- GaInNi4 (P-6m2): MACE-MPA-0 (machine-learned potential) E_f -0.14 eV atom⁻¹
- Al3In2Sc3N8 (Cm), ordering with Cm symmetry, 50% of pairs unlike: DFT-LDA (remark: doubtful: it includes the strain energy of another functional's geometry) E_f -1.38 eV atom⁻¹
- LiCuH2 (P4/mmm): PBEsol+D3(BJ) E_f -0.18 eV atom⁻¹
- CrMoN2 (P-3m1): GGA-PBE (remark: doubtful) E_f -0.45 eV atom⁻¹
- TiBrCl (P4/nmm): SCAN (remark: doubtful: it includes the strain energy of another functional's geometry) E_f -1.43 eV atom⁻¹
- wurtzite AlN (P63mc): PET-OMat-S (machine-learned potential) E_f -1.47 eV atom⁻¹; vs expt.: formation enthalpy -318 kJ/mol (hexagonal, 298.15 K)
- AlCuY (P-62m): SevenNet-l3i5 (machine-learned potential) E_f -0.48 eV atom⁻¹
- CrSrSi3O9 (Cc): PBE+U E_f -3.03 eV atom⁻¹
- Mo10Ge3Si3 (Fmm2): PBE+D2 (remark: doubtful: it includes the strain energy of another functional's geometry) E_f -0.29 eV atom⁻¹
- Zr2S3Te (P3m1): PBE+D3(BJ) E_f -1.31 eV atom⁻¹
- Al2GaAuSb4 (Cm): DFT-LDA (remark: doubtful: it includes the strain energy of another functional's geometry) E_f -0.03 eV atom⁻¹
- CuAuI2 (P3m1): PBE+SOC (remark: doubtful: it includes the strain energy of another functional's geometry) E_f -0.10 eV atom⁻¹